Computed values

PET-OMat-S+D3(BJ) (machine-learned potential) run on Sr₂CP₂Cl₂ (space group #12), under biaxial strain of -1% in the (001) plane finished: energy relative to the unstrained cell = 0.522 meV/atom, mean in-plane stress, positive in tension = -0.330 GPa